- AuGa2AlP4 (Pm): GGA-PBE mean bond length between the Au site and its 4 nearest neighbours 2.425 Å
- Au1 Bi1 O2 (P4mm), in the unit cell of AgBiO2: PBE+D3(BJ) (remark: doubtful) mean bond length between the Au site and its 4 nearest neighbours 2.315 Å